DFT results

formula & system & functional & remark & adsorption energy of the intact molecule, negative when bound [eV] \\
\hline
bare Cu(111) slab & tricarbonyl(trimethylenemethane)ruthenium adsorbed on a full inhibitor layer of methanesulfonic acid (bound by MeSO3H → CH3SO3* + ½ H2; 5.4 per nm²), less one molecule per cell,, cell footprint 1.48 nm² & rev-vdW-DF2//r²SCAN+rVV10 & not checked against measurements; the reference layer relaxed to a lower form & -0.44 \\
AlN(0001) with 0.75 ML NH2 + 0.25 ML NH3 on the surface Al atoms & (cyclopentadienyl)tris(dimethylamido)hafnium adsorbed, cell footprint 1.00 nm² & rev-vdW-DF2//r²SCAN+rVV10 & not checked against measurements; the polar slab has an unscreened field & -0.67 \\
methylated amorphous SiO2 (a model of SiOCH), with 2.8 Si-CH3 and 1.4 OH per nm² & triethylaluminium adsorbed on a full inhibitor layer of (dimethylamino)trimethylsilane (bound by SiMe3(NMe2) + H* → SiC3H9* + C2H7N; 0.7 per nm²), 1.45 nm² cell & r²SCAN+rVV10 & not checked against measurements; one patch of a glass that a learned potential made; the slab may have a lower form & -0.82 \\
bare Mo(110) slab & MoO2Cl2 adsorbed on a full inhibitor layer of methanesulfonic acid (bound by MeSO3H → CH3SO3* + ½ H2; 5.9 per nm²), less one molecule per cell,, cell footprint 1.54 nm² & rev-vdW-DF2//r²SCAN+rVV10 & not checked against measurements; the reference layer relaxed to a lower form & -1.14 \\
bare W(110) & tetrakis(ethylmethylamido)hafnium adsorbed on a full inhibitor layer of trimethoxy(propyl)silane (bound by Si(nPr)(OMe)3 → SiC5H13O2* + CH2O* + ½ H2; 2.0 per nm²), less one molecule per cell,, 1.48 nm² cell & r²SCAN+rVV10 & not checked against measurements; the reference layer relaxed to a lower form & -1.37 \\
HfO2 (amorphous, bare surface) & MoCl5 adsorbed on a full inhibitor layer of (dimethylamino)trimethylsilane (bound by SiMe3(NMe2) → SiC3H9* + C2H6N*; 0.8 per nm²), cell footprint 1.19 nm² & r²SCAN+rVV10 & not checked against measurements; includes a rearrangement of the surface; one patch of a glass that a learned potential made & -3.12 \\
a-TiO2 with a surface OH coverage of 4.1 per nm² & HfCl4 adsorbed on a full inhibitor layer of acetic acid (bound by AcOH + OH* → C2H3O2* + H2O; 4.1 per nm²), less one molecule per cell,, cell footprint 1.46 nm² & rev-vdW-DF2//r²SCAN+rVV10 & not checked against measurements; one patch of a glass that a learned potential made & -1.01 \\
bare C54-TiSi2(001) slab & MoCl5 adsorbed on a full inhibitor layer of trimethoxy(propyl)silane (bound by Si(nPr)(OMe)3 → SiC5H13O2* + CH3O*; 1.3 per nm²), cell footprint 1.57 nm² & rev-vdW-DF2//r²SCAN+rVV10 & not checked against measurements; includes a rearrangement of the surface; its electronic state is in doubt; the inhibitors move aside, over an unknown barrier; the slab has a lower form & -5.00 \\